First-principles data

Compound, Space group, Case, Functional, Remark, Result, observed
Li5AgIn4Al2Te12(100) slab, C2, -, r2SCAN, -, specific surface energy 0.55 J/m2, -
Rh2WO6, P-31m, temperature: 300, r2SCAN, -, "κL along the highest-κ direction at room temperature (r2SCAN, BTE) 32.56 W m-1 K-1; r2SCAN-BTE orientationally averaged lattice thermal conductivity at room temperature in the isotopically pure limit 31.18 W m-1 K-1; fractional four-phonon contribution to the inverse lifetime of heat-carrying phonons at room temperature from Boltzmann transport theory at the r2SCAN level 2.0 %; phonon MFP at 50% of cumulative κL at room temperature from the Boltzmann transport equation with r2SCAN 87.4 nm; phononic thermal conductivity κph parallel to the crystallographic a axis at room temperature from the BTE at the r2SCAN level 32.56 W m-1 K-1; BTE-calculated b-direction phonon thermal conductivity κph at room temperature in r2SCAN 32.56 W m-1 K-1", -
TaNS, P2_13, -, "MPB, on r2SCAN with the gap of HSE06", -, "minimum waveguide pitch (two guides, λ = 1550 nm) 1114 nm", -
LiYGe2Se4(001) slab, Cm, -, r2SCAN, may be polar, specific surface energy 0.43 J/m2, -
CaZrSe2(0001) slab, R-3m, -, r2SCAN, perhaps lowered by a distortion, specific surface energy 0.82 J/m2, -
Bi2Te3, P-3m1, -, HSE06, -, computed minimum direct band gap 1.03 eV, Bi2Te3 (R-3m): smallest direct gap = 0.18 eV
NaPb2LaSnSe5, Cm, -, SCAN, -, magnetic moment 0.00 μB per atom, -
LiTaRhIn, F-43m, -, r2SCAN, -, mean atomic volume 15.6 Å^3/atom, -
chalcopyrite magnesium silicon diphosphide, -, -, r2SCAN, -, theoretical density 2.28 g/cm^3; energy above the lowest-energy combination of other phases -77 meV per atom; cohesive energy per atom 3.81 eV per atom, "density = 2.29 g/cm³ (chalcopyrite, from lattice constants)"
Ca3LaHfTaO9(11-3) slab, P2_1/c, -, r2SCAN, -, specific surface energy 1.26 J/m2, -
VMnRuOs, F-43m, -, PBEsol, -, phonon-limited electrical resistivity at room temperature in the lowest-resistivity direction 14.55 μΩ cm; average current spin polarisation with electron–phonon scattering alone -43 %; magnitude of the mean spin polarization P of the phonon-limited conductivity 43 %; max. current spin polarization P_max over all directions (e–ph scattering only) 43 %, -
LaInTe, P4/nmm, -, PBEsol, -, B0 53 GPa, -
ZnSi6P2, I41/amd, -, HSE06, -, computed minimum direct band gap 0.71 eV, -
AuSbTe, C2/c, temperature: 600, a constant relaxation time in r2SCAN with spin-orbit coupling, -, "Seebeck coefficient α (no doping, 600 K) -47 μV K⁻¹", -
Ag9Si2O8(NO3), P1, -, HSE06, -, computed minimum direct band gap 1.63 eV, -
BaLa5In2, P4/mmm, -, r2SCAN, -, B0 31 GPa, -
NaScS2, R-3m, -, r2SCAN, -, mean atomic volume 20.1 Å^3/atom, -
Co2AlGe2, P3m1, -, r2SCAN+rVV10, -, formation energy per atom -0.23 eV per atom, -
Hf2TiS6, C2/m, -, "an optimally tuned hybrid (PBE-based, with a spin-orbit correction)", -, excess of the minimum direct energy gap over Eg as predicted by the optimally tuned hybrid 0.13 eV, -
Cr2BeSiB2(017) slab, Amm2, without spin polarization, r2SCAN, -, specific surface energy 2.92 J/m2, -
TlOs2O2Br4, Cmmm, spin-orbit: if heavy, "the Boltzmann equation for a metal (on r2SCAN's electron-phonon coupling, with PBEsol's spin-orbit correction)", -, "resistivity due to phonon scattering at room temperature, calculated with the r2SCAN functional and any correction for spin-orbit interaction 18.70 μΩ cm; phonon-limited electrical resistivity at room temperature in the lowest-resistivity direction 7.06 μΩ cm; maximum-to-minimum directional resistivity ratio 20.48; electron mean free path λ at room temperature (r2SCAN, with any SOC correction) 9.1 nm; r2SCAN Drude scattering time τ of electrons at room temperature, including any SOC correction 22.6 fs", -
Re2GeSi, P-6m2, -, r2SCAN, -, magnetic moment 0.00 μB per atom, -
K3Fe2Sc(SeO3)6, P-31m, -, HSE06, -, HSE06-calculated position of the strongest infrared absorption line 704 cm⁻¹; maximum IR mode intensity calculated with HSE06 8750 km/mol per formula unit; HSE06 total integrated infrared absorption intensity per unit volume 36.81 km/mol per Å³; relative contribution of the most intense peak to the total infrared intensity at the HSE06 level 43 %; ω_max(Γ) in HSE06 without LO-TO splitting 861 cm⁻¹, -
Cu4O3, I4_1/amd, temperature: 300, r2SCAN+U, -, "4-phonon to total scattering rate ratio τ_4ph⁻¹/τ_tot⁻¹ for heat-carrying modes (phonon BTE, r2SCAN+U, 300 K) 18.5 %; MFP above which phonons contribute half of κL at room temperature from the Boltzmann transport equation with r²SCAN+U 38.7 nm; Δκ_lat/κ_lat on full isotopic enrichment of every element (r2SCAN+U, 300 K) 3.1 %", -